Ta₂FeBa₃O₉ (#164) by r²SCAN -> bulk modulus 149 GPa
GaScO₃ (#185) by DD-RSH-CAM with spin-orbit coupling -> theoretical band gap 6.2 eV
BeBa₇Ge₈O₂₄ (#1) by HSE06 -> volume 17 Å³/atom
Sn₂Ba₃ (#96) by the study of doping limits (r2SCAN, against HSE06's band edges) -> n-type doping limit below the conduction-band bottom -0.159 eV, p-type doping limit above the valence-band top -0.32 eV
Ta₄Li₂O₁₁(011̄2) surface (#167) by r²SCAN -> adsorption energy of H2O on a metal or metalloid ion -1.31 eV, adsorption energy of NH3 on a metal or metalloid ion -1.45 eV, adsorption energy of H2O on a metal or metalloid ion less that of NH3 0.15 eV
Ca3TeO6 (P21/c) by DD-RSH-CAM -> theoretical band gap by DD-RSH-CAM 7.62 eV
Cd₄Ag₈GeSi₃S₁₆ (#119) by r2SCANh -> volume 22 Å³/atom
MgBiO₃ (#146), neutral v_Mg defect by r²SCAN -> change of the net moment by a vacancy 0.00 μB
Al₂K₇Sb₅(101) surface (#11) by r2SCAN+rVV10 -> surface energy 0.4 J/m2
Sn₃In₃Ca₂ (#47) by r²SCAN -> net magnetic moment 0.0 μB/atom
Ga₃IrCa (#221) by r²SCAN -> shear modulus 61 GPa, Young's modulus 153 GPa
NbAuAl2 (P4/mmm), (102) surface by r²SCAN -> work function 4.7 eV
Pd₅TmSi(112) surface (#123) by BEEF-vdW, on RPBE's structures -> adsorption energy of H by BEEF-vdW -0.61 eV, adsorption energy of S by BEEF-vdW -1.65 eV, adsorption energy of H less that of S by BEEF-vdW 1.04 eV
ReW₇Y₁₆O₄₈ (#1) by r²SCAN -> density 6.50 g/cm³, energy above competing phases 17 meV/atom, cohesive energy 6.95 eV/atom
tetragonal BaO2 (I4/mmm), (001) surface by r²SCAN -> ionization energy 4.6 eV
Ta₂CaO₄(010) surface (#57) by the study of adsorption in HSE06 (starting from r2SCAN's structures) (remark: at this coverage) -> adsorption energy of H by HSE06 0.43 eV